At the RPBE//rev-vdW-DF2 level, H2 adsorbed on Mo(110) (remark: the same calculation in rev-vdW-DF2 missed its lab check on binding energies) shows a harmonic Gibbs free energy of adsorption at 10 Pa and 200 °C of 0.73 eV, a harmonic Gibbs free energy of adsorption at 10 Pa and 300 °C of 0.93 eV and a harmonic Gibbs free energy of adsorption at 10 Pa and 400 °C of 1.12 eV.
According to RPBE//rev-vdW-DF2, Al(CH3)Br2 adsorbed on Al-terminated Al3Ti(110) (remark: the same calculation in rev-vdW-DF2 missed its lab check on binding energies) has a harmonic Gibbs free energy of adsorption at 10 Pa and 200 °C of 0.33 eV, a harmonic Gibbs free energy of adsorption at 10 Pa and 300 °C of 0.59 eV and a harmonic Gibbs free energy of adsorption at 10 Pa and 400 °C of 0.85 eV.
According to RPBE//rev-vdW-DF2, atomic Cl adsorbed on Si-terminated CoSi2(111) (remark: the same calculation in rev-vdW-DF2 missed its lab check on binding energies) has a harmonic Gibbs free energy of adsorption at 10 Pa and 200 °C of -1.75 eV, a harmonic Gibbs free energy of adsorption at 10 Pa and 300 °C of -1.54 eV and a harmonic Gibbs free energy of adsorption at 10 Pa and 400 °C of -1.33 eV.
According to optB88-vdW//rev-vdW-DF2, SiH₃I on tetragonal WSi₂(112) with Si termination (remark: the same calculation in rev-vdW-DF2 missed its lab check on binding energies) has a harmonic Gibbs free energy of adsorption at 10 Pa and 200 °C of 0.61 eV, a harmonic Gibbs free energy of adsorption at 10 Pa and 300 °C of 0.84 eV and a harmonic Gibbs free energy of adsorption at 10 Pa and 400 °C of 1.06 eV.
At the rev-vdW-DF2 level, CH₃CH(CH₃)NCCHNC(CH₃)CH₃* on Co/Si-terminated CoSi(100) (remark: this method missed its lab check on binding energies) shows a harmonic Gibbs free energy of adsorption at 10 Pa and 200 °C of -1.90 eV, a harmonic Gibbs free energy of adsorption at 10 Pa and 300 °C of -1.55 eV and a harmonic Gibbs free energy of adsorption at 10 Pa and 400 °C of -1.19 eV.
At the r2SCAN+rVV10//rev-vdW-DF2 level, SiH₂Cl₂* on Si/Ti-terminated Ti₅Si₃(0001) (remark: the same calculation in rev-vdW-DF2 missed its lab check on binding energies; run without spin, with rev-vdW-DF2's change with spin added; the program warned about an electronic state; some starts fell apart, so it may be short-lived) shows a harmonic Gibbs free energy of adsorption at 10 Pa and 200 °C of -1.53 eV, a harmonic Gibbs free energy of adsorption at 10 Pa and 300 °C of -1.26 eV and a harmonic Gibbs free energy of adsorption at 10 Pa and 400 °C of -1.00 eV.
At the r2SCAN+rVV10//rev-vdW-DF2 level, Al(C2H5)2F adsorbed on Al/Rh-terminated RhAl(110) (remark: the same calculation in rev-vdW-DF2 missed its lab check on binding energies) shows a harmonic Gibbs free energy of adsorption at 10 Pa and 200 °C of -0.73 eV, a harmonic Gibbs free energy of adsorption at 10 Pa and 300 °C of -0.43 eV and a harmonic Gibbs free energy of adsorption at 10 Pa and 400 °C of -0.13 eV.
According to r2SCAN+rVV10//rev-vdW-DF2, NHNH adsorbed on Pt(111) (remark: the same calculation in rev-vdW-DF2 missed its lab check on binding energies) has a harmonic Gibbs free energy of adsorption at 10 Pa and 200 °C of -0.65 eV, a harmonic Gibbs free energy of adsorption at 10 Pa and 300 °C of -0.38 eV and a harmonic Gibbs free energy of adsorption at 10 Pa and 400 °C of -0.12 eV.
At the RPBE//rev-vdW-DF2 level, AlH₂(N(CH₃)₂)* on mixed Al/Sc-terminated Al₃Sc(111) (remark: the same calculation in rev-vdW-DF2 missed its lab check on binding energies) shows a harmonic Gibbs free energy of adsorption at 10 Pa and 200 °C of 0.29 eV, a harmonic Gibbs free energy of adsorption at 10 Pa and 300 °C of 0.56 eV and a harmonic Gibbs free energy of adsorption at 10 Pa and 400 °C of 0.84 eV.
At the RPBE//rev-vdW-DF2 level, AlH2(N(CH3)2) adsorbed on Al/Ni-terminated NiAl(110) (remark: the same calculation in rev-vdW-DF2 missed its lab check on binding energies) shows a harmonic Gibbs free energy of adsorption at 10 Pa and 200 °C of 0.01 eV, a harmonic Gibbs free energy of adsorption at 10 Pa and 300 °C of 0.29 eV and a harmonic Gibbs free energy of adsorption at 10 Pa and 400 °C of 0.57 eV.
At the rev-vdW-DF2 level, SiO/Ru(0001) (remark: this method missed its lab check on binding energies) shows a harmonic Gibbs free energy of adsorption at 10 Pa and 200 °C of -1.57 eV, a harmonic Gibbs free energy of adsorption at 10 Pa and 300 °C of -1.32 eV and a harmonic Gibbs free energy of adsorption at 10 Pa and 400 °C of -1.08 eV.
At the rev-vdW-DF2 level, CH3NCH2 adsorbed on Si-terminated MnP-type RhSi(011) (axes b < a < c) (remark: this method missed its lab check on binding energies) shows a harmonic Gibbs free energy of adsorption at 10 Pa and 200 °C of -0.20 eV, a harmonic Gibbs free energy of adsorption at 10 Pa and 300 °C of 0.04 eV and a harmonic Gibbs free energy of adsorption at 10 Pa and 400 °C of 0.29 eV.
At the optB88-vdW//rev-vdW-DF2 level, HiPr-amd adsorbed on Ni/Si-terminated NiSi(111) (HiPr-amd: N,N'-diisopropylacetamidine) (remark: the same calculation in rev-vdW-DF2 missed its lab check on binding energies) shows a harmonic Gibbs free energy of adsorption at 10 Pa and 200 °C of -0.76 eV, a harmonic Gibbs free energy of adsorption at 10 Pa and 300 °C of -0.42 eV and a harmonic Gibbs free energy of adsorption at 10 Pa and 400 °C of -0.08 eV.
According to r2SCAN+rVV10//rev-vdW-DF2, RhF₃/Rh(111) (remark: the same calculation in rev-vdW-DF2 missed its lab check on binding energies; some starts fell apart, so it may be short-lived; the slab's lower magnetic state isn't used) has a harmonic Gibbs free energy of adsorption at 10 Pa and 200 °C of -2.63 eV, a harmonic Gibbs free energy of adsorption at 10 Pa and 300 °C of -2.35 eV and a harmonic Gibbs free energy of adsorption at 10 Pa and 400 °C of -2.08 eV.
At the RPBE//rev-vdW-DF2 level, HCN adsorbed on θ-CuAl₂(001) with Al termination (remark: the same calculation in rev-vdW-DF2 missed its lab check on binding energies; the surface itself rearranges) shows a harmonic Gibbs free energy of adsorption at 10 Pa and 200 °C of 0.15 eV, a harmonic Gibbs free energy of adsorption at 10 Pa and 300 °C of 0.41 eV and a harmonic Gibbs free energy of adsorption at 10 Pa and 400 °C of 0.67 eV.
At the RPBE//rev-vdW-DF2 level, AlCl₃* on Al/Co-terminated CoAl(110) (remark: the same calculation in rev-vdW-DF2 missed its lab check on binding energies; some starts fell apart, so it may be short-lived) shows a harmonic Gibbs free energy of adsorption at 10 Pa and 200 °C of 0.26 eV, a harmonic Gibbs free energy of adsorption at 10 Pa and 300 °C of 0.50 eV and a harmonic Gibbs free energy of adsorption at 10 Pa and 400 °C of 0.74 eV.
According to RPBE//rev-vdW-DF2, AlH(CH₃)I adsorbed on the Al-terminated Al₃Ta(110) surface (remark: the same calculation in rev-vdW-DF2 missed its lab check on binding energies) has a harmonic Gibbs free energy of adsorption at 10 Pa and 200 °C of -0.01 eV, a harmonic Gibbs free energy of adsorption at 10 Pa and 300 °C of 0.27 eV and a harmonic Gibbs free energy of adsorption at 10 Pa and 400 °C of 0.54 eV.
At the optB88-vdW//rev-vdW-DF2 level, HCHO adsorbed on Si-terminated Mo3Si(110) (remark: the same calculation in rev-vdW-DF2 missed its lab check on binding energies) shows a harmonic Gibbs free energy of adsorption at 10 Pa and 200 °C of -0.01 eV, a harmonic Gibbs free energy of adsorption at 10 Pa and 300 °C of 0.24 eV and a harmonic Gibbs free energy of adsorption at 10 Pa and 400 °C of 0.50 eV.
According to rev-vdW-DF2, SiCl₃CH₃ on the Si-terminated C49-TiSi₂(021) surface (a < c < b) (remark: this method missed its lab check on binding energies) has a harmonic Gibbs free energy of adsorption at 10 Pa and 200 °C of 0.82 eV, a harmonic Gibbs free energy of adsorption at 10 Pa and 300 °C of 1.06 eV and a harmonic Gibbs free energy of adsorption at 10 Pa and 400 °C of 1.29 eV.
At the optB88-vdW//rev-vdW-DF2 level, AlH₃ adsorbed on the Al-terminated (110) surface of γ-TiAl (remark: the same calculation in rev-vdW-DF2 missed its lab check on binding energies) shows a harmonic Gibbs free energy of adsorption at 10 Pa and 200 °C of -0.71 eV, a harmonic Gibbs free energy of adsorption at 10 Pa and 300 °C of -0.47 eV and a harmonic Gibbs free energy of adsorption at 10 Pa and 400 °C of -0.23 eV.
According to r2SCAN+rVV10//rev-vdW-DF2, Si₃H₈ on tetragonal MoSi₂(112) with Si termination (remark: the same calculation in rev-vdW-DF2 missed its lab check on binding energies) has a harmonic Gibbs free energy of adsorption at 10 Pa and 200 °C of 0.70 eV, a harmonic Gibbs free energy of adsorption at 10 Pa and 300 °C of 0.94 eV and a harmonic Gibbs free energy of adsorption at 10 Pa and 400 °C of 1.18 eV.
At the r2SCAN+rVV10//rev-vdW-DF2 level, Al(C₂H₅)₂Cl adsorbed on the Al-terminated RuAl(100) surface (remark: the same calculation in rev-vdW-DF2 missed its lab check on binding energies) shows a harmonic Gibbs free energy of adsorption at 10 Pa and 200 °C of -0.65 eV, a harmonic Gibbs free energy of adsorption at 10 Pa and 300 °C of -0.35 eV and a harmonic Gibbs free energy of adsorption at 10 Pa and 400 °C of -0.05 eV.
According to optB88-vdW//rev-vdW-DF2, CH₃CCH/Ir(111) (remark: the same calculation in rev-vdW-DF2 missed its lab check on binding energies) has a harmonic Gibbs free energy of adsorption at 10 Pa and 200 °C of -1.57 eV, a harmonic Gibbs free energy of adsorption at 10 Pa and 300 °C of -1.30 eV and a harmonic Gibbs free energy of adsorption at 10 Pa and 400 °C of -1.03 eV.
At the RPBE//rev-vdW-DF2 level, Mo/N-terminated β-Mo₂N(001) with adsorbed CH₃Br (remark: the same calculation in rev-vdW-DF2 missed its lab check on binding energies) shows a harmonic Gibbs free energy of adsorption at 10 Pa and 200 °C of 0.88 eV, a harmonic Gibbs free energy of adsorption at 10 Pa and 300 °C of 1.10 eV and a harmonic Gibbs free energy of adsorption at 10 Pa and 400 °C of 1.31 eV.
According to rev-vdW-DF2, SiHCl3 adsorbed on W(110) (remark: this method missed its lab check on binding energies; some starts fell apart, so it may be short-lived) has a harmonic Gibbs free energy of adsorption at 10 Pa and 200 °C of 0.65 eV, a harmonic Gibbs free energy of adsorption at 10 Pa and 300 °C of 0.89 eV and a harmonic Gibbs free energy of adsorption at 10 Pa and 400 °C of 1.13 eV.
According to r2SCAN+rVV10//rev-vdW-DF2, HCN adsorbed on the Si-terminated NbSi₂(10-12) surface (remark: the same calculation in rev-vdW-DF2 missed its lab check on binding energies) has a harmonic Gibbs free energy of adsorption at 10 Pa and 200 °C of -1.00 eV, a harmonic Gibbs free energy of adsorption at 10 Pa and 300 °C of -0.73 eV and a harmonic Gibbs free energy of adsorption at 10 Pa and 400 °C of -0.46 eV.
At the r2SCAN+rVV10//rev-vdW-DF2 level, IrH(PF3)4 adsorbed on Al/Ir-terminated IrAl(110) (remark: the same calculation in rev-vdW-DF2 missed its lab check on binding energies) shows a harmonic Gibbs free energy of adsorption at 10 Pa and 200 °C of 0.68 eV, a harmonic Gibbs free energy of adsorption at 10 Pa and 300 °C of 0.96 eV and a harmonic Gibbs free energy of adsorption at 10 Pa and 400 °C of 1.24 eV.
At the RPBE//rev-vdW-DF2 level, surface-bound HfBr₄ on (210)-oriented HfSi (silicon termination, axial lengths b < c < a) (remark: the same calculation in rev-vdW-DF2 missed its lab check on binding energies) shows a harmonic Gibbs free energy of adsorption at 10 Pa and 200 °C of 0.29 eV, a harmonic Gibbs free energy of adsorption at 10 Pa and 300 °C of 0.57 eV and a harmonic Gibbs free energy of adsorption at 10 Pa and 400 °C of 0.85 eV.
At the r2SCAN+rVV10//rev-vdW-DF2 level, surface-bound SiH₃I on (210)-oriented TiSi (silicon termination, axial lengths b < c < a) (remark: the same calculation in rev-vdW-DF2 missed its lab check on binding energies) shows a harmonic Gibbs free energy of adsorption at 10 Pa and 200 °C of -0.55 eV, a harmonic Gibbs free energy of adsorption at 10 Pa and 300 °C of -0.29 eV and a harmonic Gibbs free energy of adsorption at 10 Pa and 400 °C of -0.03 eV.
According to rev-vdW-DF2, the SiH₃OC(CH₃)(CHC(CH₃)(O)) adsorbate on Cu(111) (remark: this method missed its lab check on binding energies; a lower, chelated state may have been missed; some starts fell apart, so it may be short-lived) has a harmonic Gibbs free energy of adsorption at 10 Pa and 200 °C of 0.56 eV, a harmonic Gibbs free energy of adsorption at 10 Pa and 300 °C of 0.83 eV and a harmonic Gibbs free energy of adsorption at 10 Pa and 400 °C of 1.10 eV.